With HSE06, we obtain for a Si$_{O}$ center in a-Y$_{2}$O$_{3}$ (remark: this method failed its lab check; a learned potential made the glass) a σ[ε(+2/+1)] over sites, level referenced to the VBM of 0.43 eV, a σ[ε(+1/0)] over sites, level referenced to the VBM of 0.31 eV, a σ[ε(0/-1)] over sites, level referenced to the VBM of 0.34 eV, a σ[ε(-1/-2)] over sites, level referenced to the VBM of 0.55 eV, a σ[ε(+2/0)] over sites, level referenced to the VBM of 0.27 eV and a σ[ε(0/-2)] over sites, level referenced to the VBM of 0.35 eV.
Calculations on an Al$_{Sc}$ center in a-Sc$_{2}$O$_{3}$ with HSE06 (remark: this method failed its lab check; a learned potential made the glass; the carrier often lies away from the defect) yield a σ[ε(+1/0)] over sites, level referenced to the VBM of 0.19 eV and a σ[ε(0/-1)] over sites, level referenced to the VBM of 0.23 eV.